Computed values

An In atom (neighbours O at 2.05, 2.10, 2.21, 2.25 and 2.26 Å; nearest metal Ga at 3.01 Å; 4.67 Å from the defect) at an O vacancy holding one H (charge 0; as H on metal; the missing O was bonded to 1 In and 3 Zn; nearest metals Zn at 1.9 Å, Zn at 2.1 Å, Zn at 2.3 Å, In at 2.5 Å and Ga at 3.7 Å) in a-InGaZnO4 obtained at a quenching rate of 270 K ps⁻¹ was studied in LAK on r²SCAN geometries (remark: a learned potential made the glass; the structure isn't a minimum in HSE06; this form is never the stable one in HSE06), where its s contribution to the local spin moment in the PAW sphere equals 0.006 electrons, its on-site p spin magnetisation within the PAW radius equals 0.005 electrons and its on-site d spin population (PAW sphere) equals 0.004 electrons. Within HSE06 on r²SCAN geometries, an H atom (neighbours Ga at 1.61 Å (which has 4 O); nearest O at 2.71 and 2.81 Å) at an O vacancy holding one H (charge 0; as H on metal; the missing O was bonded to 1 In and 2 Ga; nearest metals Ga at 1.9 Å, In at 2.2 Å, Ga at 2.3 Å, Ga at 3.1 Å and Ga at 3.5 Å) in a-InGaO (In:Ga = 1:5) (remark: a learned potential made the glass; this form is never the stable one in HSE06) is found to have a s contribution to the local spin moment in the PAW sphere of 0.001 electrons.